DFT results

HfSrSb<sub>2</sub>Te<sub>2</sub> in P4mm
functional: WC
E<sub>f</sub>: -0.77 eV/atom

HfAl<sub>2</sub>BaO<sub>6</sub> in P4/mmm, at p = 7.5 GPa
functional: r²SCAN
effective mass of electrons: 0.56 m0

ordered Hg<sub>0.75</sub>Zn<sub>0.25</sub>Te in Cmmm
functional: HSE
calculated band gap: 0.00 eV

β-cobalt
functional: GGA-PBE
magnetic moment per atom: 1.59 Bohr magnetons per atom
measured: saturation moment per atom = 1.75 μB (fcc)